Calculated properties

We ran SCAN0 on potassium tetrafluoridobromate(III) (KBrF4) (I4/mcm, No. 140) and found that its computed widest gap near the Fermi level is 6.279 eV and its computed gap between filled and empty levels is 6.279 eV.